Fe31P [No. 225] by r2SCAN => maximum local magnetic moment 2.81 Bohr magnetons, μ_0M_s 2.51 T, magnitude of the spin polarisation of the Fermi-level density of states 52 %, energy gain of the FM state over the most stable alternative spin configuration 78 meV per magnetic atom
NiHg7Rb16F32(100) surface [No. 47] by r2SCAN => surface energy 0.2 J/m^2